Simulation summary

Pr2O2Te (I4/mmm), (101) surface, 3.8 Å film | PBEsol | density of states within about 0.2 eV of the Fermi level: 2.508 states/eV per atom | spin polarisation near the Fermi level: 100 % | largest spin moment on one atom: 1.840 μB